film of HfO$_2$ on SiO$_2$-covered Si(110), O atom (bonded to 1 Si at 1.62 Å and 2 Hf at 2.14 to 2.17 Å; 0.5 Å into the amorphous HfO2 from the SiO2/HfO2 interface nearest the channel's upper face) in a stack / HSE06 (remark: one small model of the interface) / O IAO charge (ground state) -0.85 e